We ran DFT-LDA on a silicon-for-gallium substitution (Si_Ga) (site 4 of 4) in Ga4AlAs5 (R3m) (on 1 of 16 sublattice sites) (remark: doubtful: it includes the strain energy of another functional's geometry) and found that its substitution energy is 1.29 eV.
We ran GGA-PBEsol on Sn3PbSe4 (Pm-3m) and found that its longitudinal sound speed in the polycrystalline material is 3.782 km s⁻¹, its speed of sound (shear waves, polycrystal) is 2.109 km s⁻¹ and its Debye temperature Θ_D from the average sound velocity is 233.7 K.
We ran PET-OMat-S (machine-learned potential) on neutral indium on the arsenic site (In_As) (6-fold site) in Ca3In2As4 (Pnnm) (relative to the pure elements, supercell of 36 atoms) and found that its ΔE_f is 2.19 eV.
When a boron-for-silicon substitution (B_Si) (site 2 of 3) in Sn2Si3C5 (R3m) (on 1 of 9 sublattice sites) is calculated with GGA-PBEsol, the lattice parameter along the a axis is 3.246 Å, the lattice constant c is 40.30 Å, the mean dopant–neighbour distance over the 4 closest atoms is 1.804 Å and the lattice volume change on a per-atom basis is -2.092 %.
When neutral germanium on the silicon site (Ge_Si) in GeSiO4 (Cmmm) (relative to the pure elements, supercell of 24 atoms) is calculated with SevenNet-0 (machine-learned potential), the ΔE_f is 3.07 eV.
We ran PET-OMat-S (machine-learned potential) on a PtNiSi2(110) slab (P4mm) (4.6 Å thick film) and found that its E_surf is 0.69 J m-2.
We ran DFT-LDA on neutral chromium on the copper site (Cr_Cu) in copper chromium disulfide (R3m) (supercell of 28 atoms) and found that its net magnetic moment of the simulation cell (spin only) is 24 μB and its maximum site-projected spin moment is 3.397 μB.
When a Mg2Cd3SeTe4(010) slab (Cm) (6.9 Å thick film) is calculated with GGA-PBE, the average nearest-neighbour interatomic distance is 2.718 Å, the extent of the slab's atomic coordinates along the surface normal is 5.086 Å and the min. internuclear distance is 2.567 Å.